{"formula": "In3AlSe6", "sg": "P1", "xc": "r²SCAN+rVV10", "formation enthalpy [eV per atom]": -0.76}
{"formula": "C15 MgZn₂", "xc": "PBEsol", "room-temperature resistivity [micro-ohm cm]": 6.6, "measured": "MgZn2 (P63/mmc): resistivity 26.6 μΩ cm (298 K)"}
{"formula": "NiCuSn₂", "sg": "P3̄m1", "xc": "PBEsol", "electrical resistivity due to phonon scattering at 300 K along the least resistive direction [micro-ohm cm]": 5.54, "resistivity anisotropy ρ_max/ρ_min": 1.81, "phonon-limited electrical resistivity at 77 K from the Ziman formula [micro-ohm cm]": 1.16, "relative temperature coefficient of the electron-phonon resistivity, d(ln ρ)/dT, at 300 K [% per K]": 0.35, "Drude relaxation time at 300 K [fs]": 15.3, "ħω_p (PBEsol) [eV]": 7.01}
{"formula": "NaLi₅Sn₂", "sg": "R3m", "xc": "r2SCAN", "width of the energy window where the principal components of Re ε differ in sign [eV]": 0.00, "chroma in the L*a*b* color space": 13, "CIE 1976 lightness (L*)": 67, "redness (a*)": 2, "CIE b*": -13, "minimum ħω_p over polarizations [eV]": 4.07}
{"formula": "CuNbO₂", "sg": "P6̄m2", "xc": "r²SCAN+rVV10", "average volume per atom [Å^3/atom]": 11.6}
{"formula": "rock-salt rubidium bromide", "xc": "HSE06", "theoretical energy band gap [eV]": 5.53, "measured": "band gap 7.4 eV (rocksalt)"}
{"formula": "Lu₂YPd₃As₃", "sg": "Amm2", "xc": "a learned potential, at 300 K with vibrations, on a structure that the potential relaxed and DFT didn't", "finite-temperature volume V at 300 K (MLIP, vibrations included) [Å^3/atom]": 18.55}
{"formula": "CdZnBe₂Te₄", "sg": "I4̄", "xc": "HSE06", "theoretical energy band gap [eV]": 2.82}
{"formula": "Sb₂TeSe₂", "sg": "R3m", "xc": "r2SCAN", "theoretical Kane parameter Ep for the transition across the lowest direct bandgap [eV]": 1.90, "theoretical offset of the absorption edge above Eg [eV]": 0.04}
{"formula": "SrCu₂CdCl₆", "sg": "P312", "xc": "the Bethe-Salpeter equation (on r²SCAN's bands)", "Bethe-Salpeter binding energy Eb of the first singlet exciton [eV]": 0.600, "E(first bright exciton) − E(S1) [meV]": 57, "total oscillator strength of the lowest bright exciton [per nm³]": 0.58, "first bright exciton's oscillator strength in its most strongly absorbed polarisation [per nm³]": 0.9, "singlet–triplet energy gap ΔEST [meV]": 251.8}
{"formula": "CsNaS", "sg": "P4/nmm", "xc": "r²SCAN+rVV10", "lowest optical phonon frequency [1/cm]": 56, "maximum zone-center phonon frequency with LO-TO splitting [1/cm]": 270, "frequency of Na vibrating in phase with its periodic images [1/cm]": 181}
{"formula": "Na₂TlTaSe₄", "sg": "I4̄2m", "xc": "HSE06", "theoretical energy band gap [eV]": 2.51}